Calculated properties

## bare C54-TiSi$_2$(001) vs. a-SiO$_2$ (4.1 OH/nm²), initial uptake of bis(cyclopentadienyl)dihydridomolybdenum with no inhibitor, at 10 Pa precursor
transition-state theory on r2SCAN+rVV10 (no better than guessing on published processes) results
remark: this method missed its lab check on sticking probabilities; first steps on ideal surfaces, not a film's selectivity; one patch of a glass that a learned potential made; the slab has a lower form; this approach missed its lab check on selectivity; uptake on SiO2 may be too high; uptake on TiSi2(001) may be too high
log10 of the uptake rate on TiSi$_2$(001) over that on SiO$_2$ at 350 °C: 6.5